Q: What does HSE06 hybrid DFT give for an In atom occupying a Ge lattice site in SnSrGeO5 (C2/c, monoclinic) (site fraction 1/4)?
A: The calculated max. energy gap near E_F is 2.642 eV, the calculated energy gap between occupied and unoccupied states is 0.872 eV, the net μ_spin per cell is 1 Bohr magnetons and the max. atomic spin moment m_s is 0.378 Bohr magnetons.

Q: What does MS1 give for Pd2CuSn (Pmmm)?
A: The near-Fermi-level density of states (DOS, window half-width ≈ 0.4 eV) is 0.448 states/eV per atom.

Task: estimate the DFT (PBEsol) result for a (11-20) slab of InTi4GeC2 (P-6m2, hexagonal) (4.6 Å slab).
Answer: near-Fermi-level density of states (DOS, window half-width ≈ 0.2 eV) 0.682 states/eV per atom

Task: estimate the r2SCAN meta-GGA result for a neutral Sb-site vacancy (site 2 of 2) in Al4PAsSb2 (P3m1, trigonal) (32 atoms/cell).
Answer: calculated energy gap between occupied and unoccupied states 0.000 eV

Task: estimate the CAM-B3LYP result for Sb4Te3 (R-3m) (remark: doubtful).
Answer: calculated max. energy gap near E_F 2.109 eV and calculated energy gap between occupied and unoccupied states 2.109 eV

Task: estimate the DFT (PBEsol) result for a (110) film of RuZr3O (~9 Å thick, indexed on the ordered crystal's axes, outermost Zr replaced by Hf).
Answer: near-Fermi-level density of states (DOS, window half-width ≈ 0.2 eV) 0.802 states/eV per atom

Q: What does r2SCAN meta-GGA give for a neutral Al-site vacancy (next to 4 Al, 4 Ni and 4 Ti) in Al5Ni2TaTi2 (P4/mbm, tetragonal) (vs. pure elements, 40 atoms/cell)?
A: The defect formation energy is 1.56 eV.

Q: What does DFT (PBEsol) give for a Ni atom occupying a Cu lattice site in GaCrCu2O4 (C2/m, monoclinic) (site fraction 1/8)?
A: The net μ_spin per cell is 1 Bohr magnetons and the max. atomic spin moment m_s is 2.439 Bohr magnetons.

Task: estimate the HSE06 hybrid DFT result for a sheet of ZnSnSSe (P3m1, trigonal) (number of layers: 2).
Answer: calculated band gap E_g 1.59 eV

Task: estimate the DFT (PBEsol) result for a Ni atom occupying a Fe lattice site in Al7Co2Fe2 (C2/m, monoclinic) (site fraction 1/6).
Answer: cell parameter a 6.108 Å, unit cell dimension b 7.378 Å, length of lattice vector c 6.447 Å, mean dopant-site bond length (CN = 11) 2.538 Å and relative change in mean atomic volume -0.060 %

Task: estimate the r2SCAN meta-GGA result for a (11-20) film of TlYGeBr6 (~14 Å thick, indexed on the ordered crystal's axes, outermost Br replaced by I).
Answer: calculated band gap E_g 3.55 eV

Task: estimate the SevenNet-0 (machine-learned potential) result for the (101) surface of LaRhNiSnAs (P4/nmm) (11.9 Å film).
Answer: surface energy per unit area 0.78 J/m^2

Q: What does r2SCAN meta-GGA give for the (10-10) surface of Hf2AlB6 (P6/mmm) (9.2 Å film)?
A: The E_vac − E_F is 4.26 eV.

Q: What does PBE0@PBE give for a (0 0 1) slab of HfBa2O4 (I4/mmm, tetragonal) (20.0 Å slab)?
A: The electron affinity is 0.55 eV.

Q: What does DFT (PBEsol) give for Sn substituting for Ru in B2 RuAl (Pm-3m) (1 in 16)?
A: The substitution energy E_sub is 1.07 eV.

Task: estimate the SevenNet-l3i5 (machine-learned potential) result for SrFeOsO6 (P312).
Answer: cell volume per atom 14.1 Å3/atom

Task: estimate the vdW-DF-cx result for a (1 0 0) slab of Ni3GeSe4 (I-42m, tetragonal) (13.4 Å slab).
Answer: near-Fermi-level density of states (DOS, window half-width ≈ 0.2 eV) 0.743 states/eV per atom

Task: estimate the r2SCAN meta-GGA result for a neutral Ta-on-Mo antisite in TaTiMo2Al12 (I4/mmm) (32-atom cell, from the pure elements).
Answer: defect formation energy -0.22 eV

Q: What does DFT (PBEsol) give for Ca4Ag4Bi3Sb (Pm)?
A: The cell volume per atom is 25.2 Å3/atom.

Task: estimate the MS-B86bl result for a neutral Bi-site vacancy in BiInAg (F-43m, cubic) (24 atoms/cell).
Answer: near-Fermi-level density of states (DOS, window half-width ≈ 0.4 eV) 0.463 states/eV per atom

Q: What does PET-OMat-S (machine-learned potential) give for HfCuGa (P-62m)?
A: The cell volume per atom is 16.1 Å3/atom.

Q: What does r2SCAN meta-GGA give for a S atom occupying a Te lattice site in CuSc4Te (P21/m, monoclinic) (site fraction 1/4)?
A: The cell parameter a is 5.689 Å, the unit cell dimension b is 5.998 Å, the length of lattice vector c is 7.955 Å, the mean dopant-site bond length (CN = 9) is 2.931 Å and the relative change in mean atomic volume is -2.894 %.

Q: What does DFT (PBEsol) give for a Li atom occupying a Cu lattice site in Cu4AgTi (F-43m, cubic) (site fraction 1/16)?
A: The near-Fermi-level density of states (DOS, window half-width ≈ 0.4 eV) is 0.586 states/eV per atom.

Task: estimate the SevenNet-0 (machine-learned potential) result for a (1 0 0) slab of InMg5 (Amm2, orthorhombic) (9.7 Å slab).
Answer: surface energy per unit area 0.54 J/m^2

Q: What does DFT-LDA give for a P atom occupying an O lattice site in In2Y4O (P21/m, monoclinic) (site fraction 1/4)?
A: The near-Fermi-level density of states (DOS, window half-width ≈ 0.4 eV) is 0.752 states/eV per atom.

Q: What does PBEsol+DMFT give for SnZnCoRh (F-43m, cubic)?
A: The largest long-lived d-shell local moment in the paramagnetic state is 0.357 Bohr magnetons, the largest instantaneous d-electron local moment is 1.378 Bohr magnetons and the quasiparticle mass enhancement is 1.527.

Task: estimate the r2SCAN meta-GGA result for a (0 1 0) slab of Fe3Cr5 (Cmmm, orthorhombic) (9.9 Å slab) (remark: doubtful).
Answer: net magnetization 1.09 μB per atom

Q: What does r2SCAN+D3(BJ)-ATM give for the (100) surface of Zr2Zn3 (P4/mbm) (6.5 Å film)?
A: The surface energy per unit area is 2.02 J/m^2.

Task: estimate the r2SCAN meta-GGA result for a neutral native O interstitial in MnO2 (Pnnm, orthorhombic) (O-rich environment, 24 atoms per supercell) (remark: doubtful: it includes the strain energy of another functional's geometry).
Answer: defect formation energy 3.72 eV

Q: What does MS0 give for a (1 1 0) slab of RhMo (P4/mmm, tetragonal) (7.7 Å slab) (remark: doubtful: it includes the strain energy of another functional's geometry)?
A: The surface energy per unit area is 3.18 J/m^2.

Q: What does HSE06 hybrid DFT give for a (001) film of Sc3Ir2Ga4 (about 14 Å thick (on the ordered crystal's own axes), with Pb for the outermost Ga)?
A: The calculated band gap E_g is 0.00 eV.

Q: What does r2SCAN meta-GGA give for Co2Zr2TiHfSi4 (C222, orthorhombic)?
A: The compression modulus is 145 GPa.